Calculated properties

| Compound | Symmetry | Functional | Remark | Energy of formation [eV/atom] |
|---|---|---|---|---|
| PbSn4HgSe6 | P2/m | LAK | doubtful: it includes the strain energy of another functional's geometry | -0.28 |
| cubic Lu4P3Bi | Pm-3m, #221 | r2SCAN | - | -1.43 |
| hexagonal InPO4 (indium orthophosphate) | P6_222, #180 | MACE-MPA-0 (machine-learned potential) | - | -2.09 |
| tetragonal Fr2PdF5 | P4/mmm, #123 | PET-MAD-S 1.6 (machine-learned potential) | - | -2.42 |
| monoclinic GdAg2Zn | C2/c, #15 | PBEsol | - | -0.28 |
| trigonal BaZn7O8 | P3m1, #156 | PBEsol | - | -1.56 |
| rhombohedral GaB4N3P2 | R3m, #160 | PBEsol | - | -0.40 |
| tetragonal Hf2PdAs4 | P-4m2, #115 | r2SCAN | - | -0.76 |